DFT results

We ran r2SCAN+rVV10 on SrAgNpTe3 in P2_1/m and found that its electric field gradient V_zz at Ag is 2.08 ×10²¹ V/m², its asymmetry parameter η of the Ag EFG tensor is 0.28, its electric field gradient V_zz at Sr is -2.12 ×10²¹ V/m², its asymmetry parameter η of the Sr EFG tensor is 0.38, its size of the Sr NMR quadrupolar coupling C_Q is 15.7 MHz and its position of the highest-frequency peak in the strontium NQR spectrum is 2.58 MHz.
When LaAg2Zn10 in Fmmm is calculated with r2SCAN, the electric field gradient V_zz at La is 6.90 ×10²¹ V/m², the asymmetry parameter η of the La EFG tensor is 0.72, the size of the La NMR quadrupolar coupling C_Q is 34.4 MHz, the position of the highest-frequency peak in the lanthanum NQR spectrum is 6.95 MHz, the electric field gradient V_zz at Ag is -3.40 ×10²¹ V/m² and the asymmetry parameter η of the Ag EFG tensor is 0.76.
We ran r2SCAN+rVV10 on C6H4ClN3O4 in P21 and found that its electric field gradient V_zz at Cl is 36.9 ×10²¹ V/m², its asymmetry parameter η of the Cl EFG tensor is 0.12, its size of the Cl NMR quadrupolar coupling C_Q is 72.8 MHz and its position of the highest-frequency peak in the chlorine NQR spectrum is 36.5 MHz.
When TlZnSnBr5 in C2/c is calculated with r2SCAN+rVV10, the electric field gradient V_zz at Sn is -8.99 ×10²¹ V/m² and the asymmetry parameter η of the Sn EFG tensor is 0.14.
We ran r2SCAN on LiSr2AlSi2 in Ibam and found that its electric field gradient V_zz at Li is 0.06 ×10²¹ V/m², its asymmetry parameter η of the Li EFG tensor is 0.52, its size of the Li NMR quadrupolar coupling C_Q is 0.055 MHz, its position of the highest-frequency peak in the lithium NQR spectrum is 0.029 MHz, its electric field gradient V_zz at Sr is 2.40 ×10²¹ V/m² and its asymmetry parameter η of the Sr EFG tensor is 0.98.
We ran r2SCAN+U+rVV10 on ZrVCl6 in P-31c and found that its electric field gradient V_zz at Zr is 0.176 ×10²¹ V/m², its asymmetry parameter η of the Zr EFG tensor is 0.00, its size of the Zr NMR quadrupolar coupling C_Q is 0.749 MHz, its position of the highest-frequency peak in the zirconium NQR spectrum is 0.225 MHz, its electric field gradient V_zz at V is -0.32 ×10²¹ V/m² and its asymmetry parameter η of the V EFG tensor is 0.00.
We ran r2SCAN+rVV10 on Fr2CuCrSe4 in Fddd and found that its electric field gradient V_zz at Cr is -0.61 ×10²¹ V/m², its asymmetry parameter η of the Cr EFG tensor is 0.46, its size of the Cr NMR quadrupolar coupling C_Q is 2.21 MHz, its position of the highest-frequency peak in the chromium NQR spectrum is 1.14 MHz, its electric field gradient V_zz at Se is -10.6 ×10²¹ V/m² and its asymmetry parameter η of the Se EFG tensor is 0.31.
When FeAl3 in P4_2/mnm is calculated with r2SCAN, the electric field gradient V_zz at Fe is 1.75 ×10²¹ V/m² and the asymmetry parameter η of the Fe EFG tensor is 0.93.
We ran r2SCAN+U+rVV10 on NaFe3Cl12 in R3c and found that its electric field gradient V_zz at Na is -0.44 ×10²¹ V/m², its asymmetry parameter η of the Na EFG tensor is 0.00, its size of the Na NMR quadrupolar coupling C_Q is 1.11 MHz, its position of the highest-frequency peak in the sodium NQR spectrum is 0.555 MHz, its electric field gradient V_zz at Fe is 2.21 ×10²¹ V/m² and its asymmetry parameter η of the Fe EFG tensor is 0.83.
When Ca2Ru2BP2 in C2/m is calculated with r2SCAN, the electric field gradient V_zz at Ca is 1.52 ×10²¹ V/m², the asymmetry parameter η of the Ca EFG tensor is 0.25, the size of the Ca NMR quadrupolar coupling C_Q is 1.50 MHz, the position of the highest-frequency peak in the calcium NQR spectrum is 0.320 MHz, the electric field gradient V_zz at Ru is 4.66 ×10²¹ V/m² and the asymmetry parameter η of the Ru EFG tensor is 0.09.
When ZnNiMnF6 in P-31c is calculated with r2SCAN+U, the electric field gradient V_zz at F is -7.95 ×10²¹ V/m² and the asymmetry parameter η of the F EFG tensor is 0.40.
We ran r2SCAN+rVV10 on LiAsF6·3H2O in P6_3mc and found that its electric field gradient V_zz at O is -15.2 ×10²¹ V/m², its asymmetry parameter η of the O EFG tensor is 0.79, its size of the O NMR quadrupolar coupling C_Q is 9.40 MHz and its position of the highest-frequency peak in the oxygen NQR spectrum is 2.58 MHz.
We ran r2SCAN+U+rVV10 on K4CrBr6 in C2/c and found that its electric field gradient V_zz at Cr is -8.01 ×10²¹ V/m², its asymmetry parameter η of the Cr EFG tensor is 0.09, its size of the Cr NMR quadrupolar coupling C_Q is 29.0 MHz and its position of the highest-frequency peak in the chromium NQR spectrum is 14.5 MHz.
We ran r2SCAN+rVV10 on C8H4K2O4 in P2_1/c and found that its electric field gradient V_zz at K is 2.02 ×10²¹ V/m², its asymmetry parameter η of the K EFG tensor is 0.55, its size of the K NMR quadrupolar coupling C_Q is 2.95 MHz and its position of the highest-frequency peak in the potassium NQR spectrum is 1.55 MHz.
When In8Ga3Bi2 in C2/m is calculated with r2SCAN, the electric field gradient V_zz at Bi is 31.3 ×10²¹ V/m², the asymmetry parameter η of the Bi EFG tensor is 0.02, the size of the Bi NMR quadrupolar coupling C_Q is 319 MHz and the position of the highest-frequency peak in the bismuth NQR spectrum is 53.2 MHz.
We ran r2SCAN on LaAgGaAl2 in Imm2 and found that its electric field gradient V_zz at Ga is -0.73 ×10²¹ V/m², its asymmetry parameter η of the Ga EFG tensor is 0.26, its size of the Ga NMR quadrupolar coupling C_Q is 3.01 MHz and its position of the highest-frequency peak in the gallium NQR spectrum is 1.52 MHz.